{"formula": "Sr₂MgWO₆", "sg": "#87", "xc": "DFT-PBE", "energy of formation [eV per atom]": -2.77}